With r2SCAN+D3(BJ), we obtain for a nanosheet of chloromagnesite (magnesium chloride) (3-layer slab) an average nearest-neighbor distance ⟨d_NN⟩ of 2.492 Å, an out-of-plane distance between the outermost atoms of 14.45 Å and a mean spacing of neighbouring layers of 5.853 Å.

With DFT-PBEsol, we obtain for a (100)-oriented film of titanium monosilicide (TiSi) (approx. thickness 7 Å, Zr instead of the outermost Ti) a workfunction of 3.6 eV.

With DFT-PBE, we obtain for a (110) slab of PbGe (F4̄3m) (13.7 Å thick film) (remark: doubtful) an electronic density of states near the Fermi level (within about 0.2 eV) of 0.221 states/eV per atom.

With DFT-PBEsol, we obtain for Ga₄PN₂As (Amm2) a theoretical band gap of 0.0 eV.